Calculated properties

r2SCAN+rVV10 run on glassy HfO2–La2O3 (74.2 mol% HfO2, 25.8 mol% La2O3) (remark: a learned potential made the glass) finished: site-averaged Hf Born charge = 4.83 e, site-averaged La Born charge = 4.21 e, site-averaged O Born charge = -2.55 e
r2SCAN+rVV10 run on amorphous Si53B36Zr11 oxide (remark: a learned potential made the glass; the cells have voids) finished: site-averaged B Born charge = 2.26 e, site-averaged O Born charge = -1.67 e, site-averaged Si Born charge = 3.33 e, site-averaged Zr Born charge = 4.30 e
r2SCAN+rVV10 run on amorphous Si39Zr31Ta30 oxide (remark: a learned potential made the glass) finished: site-averaged O Born charge = -2.14 e, site-averaged Si Born charge = 3.71 e, site-averaged Ta Born charge = 5.51 e, site-averaged Zr Born charge = 5.00 e
r2SCAN+rVV10 run on glassy HfO2–ZrO2–BaO (40 mol% HfO2, 40 mol% ZrO2, 20 mol% BaO) (remark: a learned potential made the glass) finished: site-averaged Ba Born charge = 2.85 e, site-averaged Hf Born charge = 4.82 e, site-averaged O Born charge = -2.46 e, site-averaged Zr Born charge = 4.87 e
r2SCAN+rVV10 run on amorphous Si73B27 oxynitride with 73% N (remark: a learned potential made the glass) finished: site-averaged B Born charge = 2.07 e, site-averaged N Born charge = -2.25 e, site-averaged O Born charge = -1.90 e, site-averaged Si Born charge = 3.27 e
r2SCAN+rVV10 run on glassy In17Ag5As21Se57 (at.%) (remark: a learned potential made the glass) finished: site-averaged Ag Born charge = 1.07 e, site-averaged As Born charge = 1.69 e, site-averaged In Born charge = 3.09 e, site-averaged Se Born charge = -1.64 e
r2SCAN+rVV10 run on glassy Nb2O5–Al2O3–La2O3 (37 mol% Nb2O5, 35 mol% Al2O3, 28 mol% La2O3) (remark: a learned potential made the glass) finished: site-averaged Al Born charge = 3.03 e, site-averaged La Born charge = 4.30 e, site-averaged Nb Born charge = 5.36 e, site-averaged O Born charge = -2.27 e
r2SCAN+rVV10 run on amorphous Si95B5 oxynitride with 59% N (remark: a learned potential made the glass) finished: site-averaged B Born charge = 2.10 e, site-averaged N Born charge = -2.28 e, site-averaged O Born charge = -1.91 e, site-averaged Si Born charge = 3.30 e
r2SCAN+rVV10 run on glassy ZnO–Al2O3–SnO2 (81.3 mol% ZnO, 9.9 mol% Al2O3, 8.8 mol% SnO2) (remark: a learned potential made the glass) finished: site-averaged Al Born charge = 2.65 e, site-averaged O Born charge = -1.98 e, site-averaged Sn Born charge = 3.83 e, site-averaged Zn Born charge = 2.07 e
r2SCAN+rVV10 run on amorphous B47Al33Si20 oxynitride with 45% N (remark: a learned potential made the glass) finished: site-averaged Al Born charge = 2.76 e, site-averaged B Born charge = 2.04 e, site-averaged N Born charge = -2.07 e, site-averaged O Born charge = -1.80 e, site-averaged Si Born charge = 3.20 e
r2SCAN+rVV10 run on glassy Ge9Sb15Te56S20 (at.%) (remark: a learned potential made the glass) finished: site-averaged Ge Born charge = 2.74 e, site-averaged S Born charge = -2.18 e, site-averaged Sb Born charge = 3.09 e, site-averaged Te Born charge = -0.56 e
r2SCAN+rVV10 run on glassy As35Te53S12 (at.%) (remark: a learned potential made the glass) finished: site-averaged As Born charge = 1.35 e, site-averaged S Born charge = -1.64 e, site-averaged Te Born charge = -0.44 e
r2SCAN+rVV10 run on amorphous Hf90Al10 oxynitride with 50% N (remark: a learned potential made the glass) finished: site-averaged Al Born charge = 2.96 e, site-averaged Hf Born charge = 4.85 e, site-averaged N Born charge = -3.31 e, site-averaged O Born charge = -2.67 e
r2SCAN+rVV10 run on glassy Al0.68Mg0.23B0.09O1.21N0.12 (remark: a learned potential made the glass) finished: site-averaged Al Born charge = 2.65 e, site-averaged B Born charge = 2.03 e, site-averaged Mg Born charge = 2.03 e, site-averaged N Born charge = -2.09 e, site-averaged O Born charge = -1.83 e
r2SCAN+rVV10 run on glassy Ta2O5–ZrO2–SiO2–BaO (44.9 mol% Ta2O5, 39.1 mol% ZrO2, 8.7 mol% SiO2, 7.2 mol% BaO) (remark: a learned potential made the glass) finished: site-averaged Ba Born charge = 2.93 e, site-averaged O Born charge = -2.42 e, site-averaged Si Born charge = 4.05 e, site-averaged Ta Born charge = 5.87 e, site-averaged Zr Born charge = 5.28 e
r2SCAN+rVV10 run on glassy SnO2–In2O3–SiO2 (69.6 mol% SnO2, 24.2 mol% In2O3, 6.2 mol% SiO2) (remark: a learned potential made the glass) finished: site-averaged In Born charge = 3.36 e, site-averaged O Born charge = -2.08 e, site-averaged Si Born charge = 3.37 e, site-averaged Sn Born charge = 4.06 e